* Sn substituting for Zr in amorphous Zr41Si11N48, site average: RPBE on r²SCAN geometries (remark: not checked against measurements; a learned potential made the glass; some hops end in hardly any well; sites were chosen for an easy hop of the host's atom) E_m (hop into adjacent Zr vacancy) 0.87 eV